crystal, symmetry, method, resistivity–mean free path product in the basal plane [10⁻¹⁶ Ω m²], c-axis resistivity–mean free path product [10⁻¹⁶ Ω m²], Poisson's ratio ν_H in the Hill approximation, v_L (polycrystal) [km/s], polycrystalline shear wave velocity [km/s], Debye temperature from elastic wave velocities [K]
Al₂Co₃Mg, No. 123, DFT-PBEsol, 12.90, 17.46, 0.218, 7.045, 4.229, 610.3